{"compound": "BaSrWAlO6", "space_group": "F-43m", "method": "r²SCAN", "heat of formation [eV per atom]": -2.94}